Formula, Symmetry, Method, Cell length a [Å], b-axis length [Å], Cell parameter along the c axis [Å], Lattice parameter β (conventional cell) [°]
monoclinic silver vanadium oxide (AgV3O8), P2_1/m, PBE+U, 7.453, 3.641, 12.25, 106.9